Simulation summary

RPBE predicts that CF adsorbed on bare Ir(111) (coverage 0.98 per nm², intact) (remark: the same calculation in r2SCAN+rVV10 missed its lab check) has a binding energy to the surface (negative if bound) of -4.79 eV.
ωB97M-V//r2SCAN+rVV10 predicts that hexafluorobutadiene adsorbed on fluorinated α-Al2O3(0001), with 15.3 bridging F per nm² (undissociated, 0.73 molecules/nm²) (remark: not checked against measurements) has a binding energy to the surface (negative if bound) of -0.39 eV.
RPBE-D3//r2SCAN+rVV10 gives GaMe3 adsorbed on α-quartz SiO2(0001) with 9.7 geminal silanols per nm² (undissociated, 0.70 molecules/nm²) (remark: the same calculation in r2SCAN+rVV10 missed its lab check) a binding energy to the surface (negative if bound) of -0.43 eV.
rev-vdW-DF2 gives CoCp2 adsorbed on Co(0001) (remark: this method missed its lab check) a ΔE_ads (negative for stable adsorption) of -1.41 eV and an energy of formation from Co(s), CH4(g) and H2(g) of 10.98 eV.
vdW-DF2 gives AlMe2Cl adsorbed on the bare TaC(100) surface (undissociated, 0.78 molecules/nm²) (remark: the same calculation in r2SCAN+rVV10 missed its lab check; counts from the monomer, though the vapour can be largely dimers) a binding energy to the surface (negative if bound) of -1.38 eV.
CCSD(T)-corrected RPA+rSE//r2SCAN+rVV10 predicts that AlCl3 adsorbed on β-Si3N4(0001) with 6.0 Si-H and 6.0 NH per nm² (coverage 0.67 per nm², intact) (remark: not checked against measurements; counts from the monomer, though the vapour can be largely dimers) has a binding energy to the surface (negative if bound) of -1.53 eV.
optB88-vdW//rev-vdW-DF2 gives CH4 on Al-terminated RuAl(100) (remark: the same calculation in rev-vdW-DF2 missed its lab check) a ΔE_ads (negative for stable adsorption) of -0.15 eV.
rev-vdW-DF2 predicts that atomic Cl adsorbed on Si-terminated MnP-type RhSi(011) (axes b < a < c) precovered with 3.8 (Cp) per nm² (surface cell area 1.58 nm²) (remark: this method missed its lab check on clean surfaces; the layer rearranges into a higher form than its reference, and a lower one may exist; the search may have missed a lower arrangement of the layer) has a ΔE_ads (negative for stable adsorption) of -3.20 eV.
r2SCAN+rVV10//rev-vdW-DF2 predicts that SiI3OH/MoSi2(110) (tetragonal phase, Mo/Si-terminated) (remark: the same calculation in rev-vdW-DF2 missed its lab check) has a ΔE_ads (negative for stable adsorption) of -2.90 eV and a reaction energy of formation from gaseous H2O, SiH4, HI and H2 of -5.85 eV.
RPBE//rev-vdW-DF2 predicts that Al(CH3)2F on Al-terminated Al3Ta(110) (remark: the same calculation in rev-vdW-DF2 missed its lab check) has a ΔE_ads (negative for stable adsorption) of -0.77 eV and a ΔE_form (ref. Al(s), CH4(g), HF(g), H2(g)) of -0.73 eV.
HSE06-D3//r2SCAN+rVV10 gives CF2 adsorbed on the clean AlN(10-10) surface (undissociated, 1.08 molecules/nm²) (remark: not checked against measurements; at best metastable, as a reacted form is lower in r2SCAN+rVV10) a binding energy to the surface (negative if bound) of -2.72 eV.
r2SCAN+rVV10 gives MeOH adsorbed on bare TiN(111), ending in Ti (undissociated, 1.08 molecules/nm²) (remark: this method missed its lab check; the slab's magnetism is unchecked; the slab's magnetism is probably much exaggerated; at best metastable, as a reacted form is lower in r2SCAN+rVV10) a binding energy to the surface (negative if bound) of -1.05 eV.
HSE06-D3//r2SCAN+rVV10 predicts that atomic H adsorbed on GaAs(110), with one OH on each top Ga and one H on each top As (adsorbate surface density 0.74 × 10¹⁸ m⁻²) (remark: not checked against measurements; the surface is metastable, as it has a lower form; at best metastable, as a reacted form is lower in r2SCAN+rVV10; a bond of the surface opens) has a binding energy to the surface (negative if bound) of -0.56 eV and an E_ad referenced to 0.5 H2 of 1.71 eV.
rev-vdW-DF2//r2SCAN+rVV10 gives SiH3/anatase-TiO2(101), clean surface (undissociated, 0.86 molecules/nm²) (remark: not checked against measurements; a self-trapped state could be lower; the gap nearly closes, so it's sensitive to the cell and method) a binding energy to the surface (negative if bound) of -2.63 eV.
rev-vdW-DF2 predicts that adsorbed HBr on the silicon-terminated (111) surface of C54-phase TiSi2 already bearing 8.8 bromine adatoms per square nanometer (surface cell area 1.36 nm²) (remark: this method missed its lab check on clean surfaces; the surface itself rearranges; an adsorbed state may be short-lived; the layer has a lower arrangement that the search missed; the search may have missed a lower arrangement of the layer; may include a further rebuilding of the surface; the layer is metastable) has a ΔE_ads (negative for stable adsorption) of -0.24 eV and an adsorption energy relative to that on the clean surface (positive = destabilized) of 0.01 eV.
RPBE-D3//r2SCAN+rVV10 predicts that trimethyl gallium adsorbed on the bare (100) facet of MgO (undissociated, 0.71 molecules/nm²) (remark: not checked against measurements) has a binding energy to the surface (negative if bound) of -1.38 eV.
r2SCAN+rVV10 gives 2,4-pentanedione (enol form) adsorbed on the bare (110) surface of InP (undissociated, 0.68 molecules/nm²) (remark: this method missed its lab check) a binding energy to the surface (negative if bound) of -1.13 eV.
r2SCAN+rVV10 gives pyridine adsorbed on bare Ge(100), with buckled dimers (p(2×2)) (coverage 0.78 per nm², intact) (remark: this method missed its lab check) a binding energy to the surface (negative if bound) of -1.55 eV.
RPA@PBEsol//r2SCAN+rVV10 predicts that SiH4 adsorbed on OH-terminated 4H-SiC(0001), with one OH on each top Si atom (undissociated, 1.02 molecules/nm²) (remark: not checked against measurements; an idealized termination) has a binding energy to the surface (negative if bound) of -0.13 eV.
RPBE predicts that MeNH2 adsorbed on bare W(110) (undissociated, 0.88 molecules/nm²) (remark: the same calculation in r2SCAN+rVV10 missed its lab check) has a binding energy to the surface (negative if bound) of -0.79 eV.
rev-vdW-DF2//r2SCAN+rVV10 predicts that TiF4/m-ZrO2(-111) (clean surface) (undissociated, 0.75 molecules/nm²) (remark: not checked against measurements) has a binding energy to the surface (negative if bound) of -2.35 eV.
RPBE-D3//r2SCAN+rVV10 predicts that Si0.5Ge0.5(100)-(2×1) with H-capped dimers (one H per dimer atom) and adsorbed N2 (undissociated, 0.82 molecules/nm²) (remark: not checked against measurements; one random arrangement of the alloy) has a binding energy to the surface (negative if bound) of -0.11 eV.
rev-vdW-DF2//r2SCAN+rVV10 predicts that S* on Si(100)-(2×1) (1 OH + 1 H per dimer, all OH on the same side of the row) (adsorbate surface density 0.85 × 10¹⁸ m⁻²) (remark: not checked against measurements; a bond of the surface opens) has a binding energy to the surface (negative if bound) of -4.58 eV.
ωB97M-V//r2SCAN+rVV10 predicts that pyridine adsorbed on fluorinated monoclinic HfO2(001), with 7.6 bridging F per nm² (undissociated, 0.95 molecules/nm²) (remark: not checked against measurements; one of several forms of this termination; the surface is metastable, as it has a lower form) has a binding energy to the surface (negative if bound) of -1.66 eV.
r2SCAN+rVV10//rev-vdW-DF2 predicts that chd adsorbed on Mo(321) (chd: 1,3-cyclohexadiene) (remark: the same calculation in rev-vdW-DF2 missed its lab check) has a ΔE_ads (negative for stable adsorption) of -3.34 eV and a formation energy relative to CH4(g) and H2(g) of 4.06 eV.
rev-vdW-DF2 predicts that CO adspecies on the Si-terminated (011) surface of PtSi (cell axes b < a < c) (remark: this method missed its lab check) has a ΔE_ads (negative for stable adsorption) of -0.64 eV and a formation energy (gas-phase references: CH4, H2O, H2) of 2.11 eV.
optB88-vdW//rev-vdW-DF2 predicts that AlI/Cu(111) (remark: the same calculation in rev-vdW-DF2 missed its lab check) has a ΔE_ads (negative for stable adsorption) of -2.18 eV and an energy of formation from Al(s), HI(g) and H2(g) of -1.86 eV.
HSE06-D3//r2SCAN+rVV10 gives AlCl3 adsorbed on a free monolayer of MoS2 (coverage 0.72 per nm², intact) (remark: not checked against measurements; counts from the monomer, though the vapour can be largely dimers) a binding energy to the surface (negative if bound) of -1.09 eV.
ωB97M-V//r2SCAN+rVV10 predicts that OH adsorbed on hydroxylated rutile SnO2(110), with 4.7 terminal OH and 4.7 bridging OH per nm² (undissociated, 0.78 molecules/nm²) (remark: not checked against measurements; depends on the slab's thickness; at best metastable, as a reacted form is lower in r2SCAN+rVV10) has a binding energy to the surface (negative if bound) of -0.23 eV.
vdW-DF2 gives SiMe3(OH) adsorbed on Ru(0001), with a full layer of H in fcc hollows (undissociated, 0.99 molecules/nm²) (remark: not checked against measurements) a binding energy to the surface (negative if bound) of -0.37 eV.
r2SCAN+rVV10//rev-vdW-DF2 gives SiCl2I2 adsorbed on Si-terminated tetragonal WSi2(112) (remark: the same calculation in rev-vdW-DF2 missed its lab check; an adsorbate has partly split) a ΔE_ads (negative for stable adsorption) of -1.61 eV and a reaction energy of formation from gaseous HCl, SiH4, HI and H2 of -4.59 eV.
r2SCAN+rVV10 predicts that atomic Cl adsorbed on bare rutile GeO2(110) (coverage 0.93 per nm²) (remark: not checked against measurements; depends on the slab's thickness) has a binding energy to the surface (negative if bound) of -1.21 eV and an E_ad referenced to 0.5 Cl2 of 0.10 eV.